Computed values

hexagonal strontium zinc tin silicide (Sr2Zn2SnSi) in P-6m2 by r2SCAN meta-GGA -> electrons per atom (filled shells, Zn 3d) 10, band centre from the Fermi level (filled shells, Zn 3d) -7.77 eV, electrons per atom (filled shells, Sn 5s) 1.7, band centre from the Fermi level (filled shells, Sn 5s) -7.64 eV, electrons per atom (filled shells, Sn 5p) 4.3, band centre from the Fermi level (filled shells, Sn 5p) -2.14 eV
LaSn2Te4 in Cmcm by r2SCAN+rVV10 -> electrons per atom (filled shells, Te 5s) 1.7, band centre from the Fermi level (filled shells, Te 5s) -11.04 eV, electrons per atom (filled shells, Te 5p) 4.4, band centre from the Fermi level (filled shells, Te 5p) -2.41 eV
tetragonal ruthenium titanium germanide (Ru2TiGe) in P4/mmm by r2SCAN meta-GGA -> electrons per atom (filled shells, Ge 4p) 2.8, band centre from the Fermi level (filled shells, Ge 4p) -4.96 eV
Ni4Rh2Cu3 in C2/m by r2SCAN meta-GGA -> electrons per atom (filled shells, Ni 3d) 8.8, band centre from the Fermi level (filled shells, Ni 3d) -2.14 eV, electrons per atom (filled shells, Rh 4d) 8.4, band centre from the Fermi level (filled shells, Rh 4d) -2.85 eV, electrons per atom (filled shells, Cu 3d) 9.7, band centre from the Fermi level (filled shells, Cu 3d) -3.01 eV
tetragonal magnesium cadmium zinc selenide (Mg2CdZnSe4) in I-42m by r2SCAN+rVV10 -> electrons per atom (filled shells, Cd 4d) 10, band centre from the valence band top (filled shells, Cd 4d) -7.56 eV, electrons per atom (filled shells, Zn 3d) 10, band centre from the valence band top (filled shells, Zn 3d) -5.89 eV, electrons per atom (filled shells, Se 4p) 5.3, band centre from the valence band top (filled shells, Se 4p) -1.76 eV
monoclinic lanthanum copper rhodium oxide (La2CuRhO6) in P21/m by r2SCAN+U -> electrons per atom (filled shells, Rh 4d) 7.0, band centre from the Fermi level (filled shells, Rh 4d) -3.27 eV, electrons per atom (filled shells, O 2p) 4.8, band centre from the Fermi level (filled shells, O 2p) -3.09 eV
HfZr3W8 in R3m by r2SCAN meta-GGA -> electrons per atom (filled shells, Hf 5d) 2.9, band centre from the Fermi level (filled shells, Hf 5d) -1.76 eV, electrons per atom (filled shells, Zr 4d) 3.0, band centre from the Fermi level (filled shells, Zr 4d) -1.71 eV, electrons per atom (filled shells, W 5d) 5.0, band centre from the Fermi level (filled shells, W 5d) -2.33 eV
Fr2CuCr4O14·2H2O in P-1 by r2SCAN+U -> electrons per atom (filled shells, H 1s) 0.3, band centre from the valence band top (filled shells, H 1s) -6.94 eV
tetragonal Mg-Zn compound Mg4Zn5 in I4/mmm by r2SCAN meta-GGA -> electrons per atom (filled shells, Zn 3d) 10, band centre from the Fermi level (filled shells, Zn 3d) -7.67 eV
hexagonal copper tin phosphide (CuSnP) in P-6m2 by r2SCAN meta-GGA -> electrons per atom (filled shells, Cu 3d) 9.7, band centre from the Fermi level (filled shells, Cu 3d) -3.54 eV, electrons per atom (filled shells, Sn 5s) 1.9, band centre from the Fermi level (filled shells, Sn 5s) -6.11 eV, electrons per atom (filled shells, Sn 5p) 2.0, electrons per atom (filled shells, P 3p) 3.9
orthorhombic FrNa2BS3 in Pmmn by r2SCAN+rVV10 -> electrons per atom (filled shells, B 2p) 2.3, electrons per atom (filled shells, S 3p) 4.9, band centre from the valence band top (filled shells, S 3p) -2.07 eV
monoclinic AgAu(CN)4 in P2/c by r2SCAN meta-GGA -> electrons per atom (filled shells, Ag 4d) 9.8, band centre from the valence band top (filled shells, Ag 4d) -1.05 eV, electrons per atom (filled shells, Au 5d) 9.0, band centre from the valence band top (filled shells, Au 5d) -5.63 eV, electrons per atom (filled shells, C 2p) 2.6, band centre from the valence band top (filled shells, C 2p) -3.97 eV
trigonal rubidium plutonium chloride (RbPuCl6) in P-31c by r2SCAN+U -> electrons per atom (filled shells, Rb 4p) 6.0, band centre from the valence band top (filled shells, Rb 4p) -8.49 eV, electrons per atom (filled shells, Pu 6d) 2.4, electrons per atom (filled shells, Pu 5f) 4.8, band centre from the valence band top (filled shells, Pu 5f) -1.57 eV, electrons per atom (filled shells, Cl 3p) 5.3
tetragonal calcium gold gallium antimonide (Ca2Au3Ga4Sb) in P-4m2 by r2SCAN meta-GGA -> electrons per atom (filled shells, Sb 5s) 1.6, band centre from the Fermi level (filled shells, Sb 5s) -9.74 eV, electrons per atom (filled shells, Sb 5p) 3.4, band centre from the Fermi level (filled shells, Sb 5p) -4.26 eV
hexagonal Sc-Mg-Pt compound Sc3Mg2Pt3 in P63/mcm by r2SCAN meta-GGA -> electrons per atom (filled shells, Sc 3d) 1.8, band centre from the Fermi level (filled shells, Sc 3d) -2.38 eV, electrons per atom (filled shells, Pt 5d) 9.2, band centre from the Fermi level (filled shells, Pt 5d) -3.69 eV
orthorhombic Ca-Au-Al compound Ca2Au3Al in Fmmm by r2SCAN meta-GGA -> electrons per atom (filled shells, Au 5d) 9.8, band centre from the Fermi level (filled shells, Au 5d) -4.69 eV, electrons per atom (filled shells, Al 3p) 2.7, band centre from the Fermi level (filled shells, Al 3p) -2.58 eV
monoclinic Ca-In-Sn compound Ca3In2Sn4 in C2/m by r2SCAN meta-GGA -> electrons per atom (filled shells, Sn 5p) 3.3, band centre from the Fermi level (filled shells, Sn 5p) -2.52 eV
RaFe2S4 in I4/m by r2SCAN meta-GGA -> electrons per atom (filled shells, Fe 3d) 6.3, band centre from the valence band top (filled shells, Fe 3d) -3.51 eV, electrons per atom (filled shells, S 3p) 4.9, band centre from the valence band top (filled shells, S 3p) -2.63 eV
Ti2MnB2 in P4/mbm by r2SCAN meta-GGA -> electrons per atom (filled shells, Ti 3d) 2.9, band centre from the Fermi level (filled shells, Ti 3d) -2.16 eV, electrons per atom (filled shells, Mn 3d) 5.9, band centre from the Fermi level (filled shells, Mn 3d) -1.49 eV, electrons per atom (filled shells, B 2p) 2.7, band centre from the Fermi level (filled shells, B 2p) -3.11 eV
tetragonal lanthanum manganese nickel germanide (La2MnNi4Ge3) in P-4m2 by r2SCAN meta-GGA -> electrons per atom (filled shells, Ni 3d) 8.9, band centre from the Fermi level (filled shells, Ni 3d) -1.97 eV, electrons per atom (filled shells, Ge 4s) 1.4, band centre from the Fermi level (filled shells, Ge 4s) -8.96 eV, electrons per atom (filled shells, Ge 4p) 3.2, band centre from the Fermi level (filled shells, Ge 4p) -3.11 eV
monoclinic cobalt rhodium iridium oxide (CoRh2IrO8) in P2/m by r2SCAN+U -> electrons per atom (filled shells, Co 3d) 7.1, band centre from the Fermi level (filled shells, Co 3d) -3.27 eV, electrons per atom (filled shells, Rh 4d) 7.0, band centre from the Fermi level (filled shells, Rh 4d) -3.61 eV, electrons per atom (filled shells, Ir 5d) 6.4, band centre from the Fermi level (filled shells, Ir 5d) -4.44 eV
Sc5Sb4Te in I4/m by r2SCAN+rVV10 -> electrons per atom (filled shells, Te 5s) 1.7, band centre from the Fermi level (filled shells, Te 5s) -12.60 eV, electrons per atom (filled shells, Te 5p) 4.6, band centre from the Fermi level (filled shells, Te 5p) -4.20 eV
monoclinic barium palladium antimonide (Ba2PdSb2) in C2/m by r2SCAN+rVV10 -> electrons per atom (filled shells, Ba 5p) 6.0, band centre from the Fermi level (filled shells, Ba 5p) -13.39 eV, electrons per atom (filled shells, Pd 4d) 9.5, band centre from the Fermi level (filled shells, Pd 4d) -2.58 eV, electrons per atom (filled shells, Sb 5s) 1.7, band centre from the Fermi level (filled shells, Sb 5s) -8.65 eV
trigonal Pd-Cu-Sn compound PdCuSn2 in P-3m1 by r2SCAN meta-GGA -> electrons per atom (filled shells, Sn 5p) 2.6, band centre from the Fermi level (filled shells, Sn 5p) -3.14 eV
trigonal rubidium magnesium chromium chloride (RbMgCrCl6) in P312 by r2SCAN+U+rVV10 -> electrons per atom (filled shells, Rb 4p) 6.0, band centre from the valence band top (filled shells, Rb 4p) -8.67 eV, electrons per atom (filled shells, Cr 3d) 4.4, band centre from the valence band top (filled shells, Cr 3d) -1.91 eV, electrons per atom (filled shells, Cl 3p) 5.6, band centre from the valence band top (filled shells, Cl 3p) -1.69 eV
rhombohedral Na3Co(NO2)6 in R-3 by r2SCAN+U -> electrons per atom (filled shells, Co 3d) 7.5, band centre from the valence band top (filled shells, Co 3d) -1.88 eV, electrons per atom (filled shells, N 2p) 2.6, band centre from the valence band top (filled shells, N 2p) -7.08 eV, electrons per atom (filled shells, O 2p) 4.5, band centre from the valence band top (filled shells, O 2p) -3.56 eV
monoclinic iron chromium selenide (FeCr2Se4) in C2/m by r2SCAN meta-GGA -> electrons per atom (filled shells, Fe 3d) 6.4, band centre from the valence band top (filled shells, Fe 3d) -3.33 eV, electrons per atom (filled shells, Cr 3d) 4.8, band centre from the valence band top (filled shells, Cr 3d) -2.40 eV, electrons per atom (filled shells, Se 4p) 4.7, band centre from the valence band top (filled shells, Se 4p) -3.32 eV
tetragonal Ca-Pd-Pt-Sn compound Ca2PdPt4Sn3 in P-4m2 by r2SCAN meta-GGA -> electrons per atom (filled shells, Pd 4d) 9.4, band centre from the Fermi level (filled shells, Pd 4d) -2.74 eV, electrons per atom (filled shells, Pt 5d) 9.2, band centre from the Fermi level (filled shells, Pt 5d) -3.48 eV, electrons per atom (filled shells, Sn 5s) 1.5, band centre from the Fermi level (filled shells, Sn 5s) -7.99 eV
orthorhombic Ag4O2N2S in Pna21 by r2SCAN meta-GGA -> electrons per atom (filled shells, Ag 4d) 9.8, band centre from the valence band top (filled shells, Ag 4d) -3.67 eV, electrons per atom (filled shells, O 2p) 4.9, band centre from the valence band top (filled shells, O 2p) -4.85 eV, electrons per atom (filled shells, N 2p) 4.3, band centre from the valence band top (filled shells, N 2p) -4.49 eV
rhombohedral La8O5N3 in R-3m by r2SCAN meta-GGA -> electrons per atom (filled shells, N 2p) 3.9, band centre from the Fermi level (filled shells, N 2p) -2.97 eV
hexagonal U-Os compound UOs2 in P63/mmc by r2SCAN meta-GGA -> electrons per atom (filled shells, U 6d) 2.9, band centre from the Fermi level (filled shells, U 6d) -3.17 eV, electrons per atom (filled shells, U 5f) 2.9, band centre from the Fermi level (filled shells, U 5f) -0.90 eV, electrons per atom (filled shells, Os 5d) 6.8, band centre from the Fermi level (filled shells, Os 5d) -3.11 eV
tetragonal V-Pt-Sn compound VPt9Sn2 in P4/mmm by r2SCAN meta-GGA -> electrons per atom (filled shells, V 3d) 3.7, band centre from the Fermi level (filled shells, V 3d) -2.49 eV, electrons per atom (filled shells, Pt 5d) 9.0, band centre from the Fermi level (filled shells, Pt 5d) -3.67 eV, electrons per atom (filled shells, Sn 5s) 1.4, band centre from the Fermi level (filled shells, Sn 5s) -8.42 eV